Simulation summary

PBE predicts that Lu2ScIn9 (P-3m1) (-0.8% biaxial strain in the (11-20) plane) has an atomic volume of 24.0 Å^3/atom.